Calculated properties

compound & space group & system & functional & mean nearest-neighbor separation [Å] & shortest Ge–neighbor distance in the first coordination shell [Å] & d_max from Ge to its first coordination shell [Å] \\
\hline
Si2CGe & P-4m2, no. 115 & [100] axis strained by -1.5%, remaining dimensions unchanged & DFT-r2SCAN & 2.096 & 2.278 & 2.297 \\